1. CuZnGaSe₃ (Cm), Si-on-Ga substitution (Si_Ga), in the growth that favours it most: r²SCAN with HSE06 band edges formation energy with the Fermi level at midgap 0.69 eV
2. RbBS₃ (P2₁/c), P-on-S substitution (P_S), site 4e at 0.43 0.68 0.67, in the growth that favours it most: r²SCAN with HSE06 band edges formation energy with the Fermi level at midgap 1.77 eV